HSE06 on r²SCAN geometries gives an O atom (bonded to 2 In and 1 Ga; 3.90 Å from the defect) at interstitial H (charge +1; as a hydroxyl; nearest metals Ga at 2.4 Å, In at 2.7 Å, Ga at 3.3 Å, Zn at 3.5 Å and Ga at 3.7 Å) in low-density a-InGaZnO4 model with ρ = 4.75 g·cm⁻³ (remark: such values missed their lab check; a learned potential made the glass) an electric quadrupole coupling constant C_Q of the O-17 nucleus of 5.97 MHz.